Calculated properties

At the r2SCAN+rVV10 level, C11H10O4 (space group P-1) shows an energy above hull (E_hull) of 245 meV per atom, an atomization energy per atom of 5.07 eV/atom and a density of 1.47 g cm⁻³.

According to HSE06, KSrFeF6 (space group P312, No. 149) has a theoretical smallest direct band-gap energy E_g,dir of 5.51 eV.

According to r2SCAN, TlH3As4O12 (space group P1) has a C44 of 11.6 GPa, a C55 of 12.1 GPa, a C66 of 18.5 GPa, a C14 of 0.9 GPa, a C15 of -2.4 GPa and a C16 of 1.2 GPa.

At the r2SCAN level, Mg2In5 (space group C2/c) shows a cell volume per atom of 24.5 Å^3/atom.